Simulation summary

Crystal, System, Functional, Remark, Result
surface dissociation step SiCl3I* + * → SiCl3* + I* on Co/Si-terminated CoSi2(110), -, harmonic transition-state theory on RPBE//rev-vdW-DF2, -, "common logarithm of the rate constant of the back reaction in s⁻¹ per site, at 300 °C and unit coverages -0.6; log10 of the reaction probability per gas-surface collision at 300 °C -11.2"
the reaction Si3H8* → SiH3SiH2* + SiH3* on Si-terminated tetragonal MoSi2(112) precovered with 1.8 C6H6 per nm², 1.65 nm² cell, harmonic transition-state theory on rev-vdW-DF2, "this method missed its lab check on clean surfaces' barriers; an adsorbed state may be short-lived; only an estimate, as no saddle converged", "common logarithm of the rate constant of the back reaction in s⁻¹ per site, at 300 °C and unit coverages -2.0"
the reaction TiCpNCl3* → TiCpCl3* + N* on N/Ti-terminated TiN(100), -, harmonic transition-state theory on rev-vdW-DF2, "this method missed its lab check on barriers; an adsorbed state has a lower form, perhaps behind a barrier; no saddle was found on the path", "common logarithm of the rate constant of the back reaction in s⁻¹ per site, at 300 °C and unit coverages 9.0"
the reaction Ti(CH3)Cp2* → TiCp2* + CH3* on Si/Ti-terminated Ti5Si3(0001), -, harmonic transition-state theory on optB88-vdW//rev-vdW-DF2, the same calculation in rev-vdW-DF2 missed its lab check on barriers; the program warned about an electronic state, "common logarithm of the rate constant of the back reaction in s⁻¹ per site, at 300 °C and unit coverages 0.8"
reaction Ir(EtCp)(cod)* → Ir(cyclo[CCH2CH2CHCHCH2CH2CH])(EtCp)* + H* on Ir(100), "cod: 1,5-cyclooctadiene", harmonic transition-state theory on optB88-vdW//rev-vdW-DF2, "the same calculation in rev-vdW-DF2 missed its lab check on barriers; an adsorbate's ring lies on the surface, and has nearly left its metal", "common logarithm of the rate constant of the back reaction in s⁻¹ per site, at 300 °C and unit coverages -20.2"
reaction OH* → H* + O* on Si-terminated IrSi(011) (axes b < a < c) precovered with 15.3 Si per nm², surface cell area 1.57 nm², harmonic transition-state theory on r²SCAN+rVV10//rev-vdW-DF2, "the same calculation in rev-vdW-DF2 missed its lab check on clean surfaces' barriers; the surface itself rearranges; the barrier may be too high, as the path starts above the reactants' lowest state; the layer is metastable", "common logarithm of the rate constant of the back reaction in s⁻¹ per site, at 300 °C and unit coverages -1.9"
reaction Ru(Cp)* + O* → Ru(cyclo[CCHCHCHCH])* + OH* on Ru(0001), -, harmonic transition-state theory on RPBE//rev-vdW-DF2, "an adsorbate's ring lies on the surface, and has nearly left its metal", "common logarithm of the rate constant of the back reaction in s⁻¹ per site, at 300 °C and unit coverages 5.8"
H–H bond breaking (H2* → 2 H*) on Mo(321) at an acac precoverage of 2.4 per nm², "1.67 nm² cell, acac: acetylacetonate", harmonic transition-state theory on r²SCAN+rVV10//rev-vdW-DF2, the same calculation in rev-vdW-DF2 missed its lab check on clean surfaces' barriers, "common logarithm of the rate constant of the back reaction in s⁻¹ per site, at 300 °C and unit coverages 2.0; log10(sr) at 300 °C, with sr the reactive sticking coefficient without blocking by the layer 0.0"
the reaction SiH2Cl2* → SiH2Cl* + Cl* on Si-terminated C54-TiSi2(111) precovered with 5.9 I per nm², 1.36 nm² cell, harmonic transition-state theory on RPBE//rev-vdW-DF2, the surface itself rearranges; the layer has a lower arrangement that the search missed; counts from the reactant's rearranged layer; the saddle is mainly another motion than the bond's breaking, "common logarithm of the rate constant of the back reaction in s⁻¹ per site, at 300 °C and unit coverages 5.2"
surface reaction RhCl(PF3)2* + Al* ⟶ Rh(PF3)2* + AlCl* on the Rh(100) slab, -, harmonic transition-state theory on optB88-vdW//rev-vdW-DF2, "the same calculation in rev-vdW-DF2 missed its lab check on barriers; a ligand is bound by another atom than usual; the barrier may be far too high, as the path may not begin at the reactant's lowest pose", "common logarithm of the rate constant of the back reaction in s⁻¹ per site, at 300 °C and unit coverages 4.9"